Crystal	Space group	Functional	Electron effective mass m* [mₑ]
Al4PAs3	Amm2	DFT-r2SCAN	0.31
AlGa₅P₂As₄	R3, No. 146	DFT-PBEsol	0.10
Sr₃BAsO₃	P6₃/mmc, No. 194	DFT-r2SCAN	0.28
InTl₂K₃O₆	C2/m, No. 12	DFT-r2SCAN	0.33